Computed values

ordered Ga0.5Al0.5Sb (space group P-4m2), Ba-for-Al substitution (BaAl), atomically ordered alloy | r²SCAN+rVV10 | minimum Ba–Sb interatomic distance in charge state 0: 3.17 angstrom | magnitude of the Ba displacement from its lattice site for defect charge 0: 1.23 angstrom | minimum Ba–Sb interatomic distance in charge state -1: 3.16 angstrom | magnitude of the Ba displacement from its lattice site for defect charge -1: 1.41 angstrom